DFT results

Task: estimate the HSE06 on r2SCAN geometries result for an In atom (bonded to 5 O; 3.03 Å from the defect) at an O vacancy holding one H (charge -1; as H on metal; the missing O was bonded to 1 In, 1 Ga and 2 Zn; nearest metals Zn at 1.8 Å, In at 2.0 Å, Ga at 2.2 Å, Zn at 2.3 Å and In at 3.4 Å) in amorphous InGaZnO4 (cooled at 270 K/ps) (remark: such values missed their lab check, which had only other elements; a learned potential made the glass; it may ionize in a larger cell; metals trap two of the electrons, and in HSE06 such forms are almost never as stable as charge +1; includes a lasting rearrangement of the glass; the sign means little, as η is near 1).
Answer: nuclear quadrupole interaction constant C_Q(¹¹⁵In) 174 MHz